First-principles data

formula; symmetry; theory; elastic constant (C44) [GPa]; elastic constant (C55) [GPa]; elastic constant (C66) [GPa]
La2Ir2CuSi3; Amm2, No. 38; r²SCAN; 80.8; 79.4; 106